First-principles data

Formula; Space group; Theory; Remark; net magnetization [μB per atom]
Na2PdPtCuAg; Cm; r2SCAN; -; 0.00
MnNi3Si8; Pm-3m; r2SCAN; the magnetic order is undecided; 0.09
Li16O7(O2); I4/mmm; HSE06; -; 0.00
Ca9Bi2Te6; P2_1/c; r²SCAN+rVV10; -; 0.00
ScSiTe3; R-3; r²SCAN+rVV10; -; 0.00
Ca3In4Ga2As6; C2/m; r2SCAN; -; 0.00
Ru10Ir17; F-43m; r2SCAN; -; 0.00
CsNb3O6; P-62m; r²SCAN+rVV10; -; 0.00
Sc3Ni7B2; Cmmm; r2SCAN; -; 0.00
Cs4Na3SrSbTe3; C2/m; HSE06+D3; -; 0.00
Ba2AlNbO6; P-3m1; r2SCAN; -; 0.00
Ta7MoN8; P-6m2; PBEsol; -; 0.00
TcSi22O44(SO4); C2; r2SCAN; the magnetic order is undecided; 0.04
TiSn4Ge3O12; R-3; r2SCAN; -; 0.00
Ba10Tb20O39(O2); Pm; r2SCAN; 4f moments left out; 0.00
Rb2Ge2O3; I2_13; r2SCAN; -; 0.00
Na2LiYIn2S6; C2/m; r2SCAN; -; 0.00
Al2Si2O7; P21/c; r2SCAN; -; 0.00
Mo2GaB2; Pmmn; revTPSS; -; 0.00
Ta3Pt3WSe6S8; P312; r2SCAN; -; 0.00
ZrAgH; P4/nmm; r2SCAN; -; 0.00
Cd15Zn16AlPTe31; Cm; r2SCAN; -; 0.00
NaCu2AsS4; I-42m; HSE06+D3; -; 0.00
NaGeP; P6_3mc; r²SCAN+rVV10; -; 0.00
Mg17RuMo6O36; P1; HSE06; -; 0.00
TaRuTe4; Pmn2_1; r2SCAN; -; 0.00
SrPd2Si2; I4/mmm; r2SCAN; -; 0.00
Sr3In; Fm-3m; r2SCAN; -; 0.00
WCrGe; I4/mmm; r2SCAN; -; 0.00
CsC6; P6_3/mmc; r2SCAN; -; 0.00
Ca3AuAl3Ge2; P-62m; r²SCAN+rVV10; -; 0.00
MnIrGa; P6_3/mmc; r2SCAN; -; 0.00